Calculated properties

(11-23)-oriented BiFeO₆SrTi surface (R3, #146) / r²SCAN+U / surface energy γ: 1.1 J/m2
(21-30)-oriented wurtzite lithium fluoride surface (P6₃mc, #186) / DFT (r2SCAN) / surface energy γ: 0.6 J/m2 [lab value: LiF (Fm-3m): surface energy = 0.34 J/m² (single crystal)]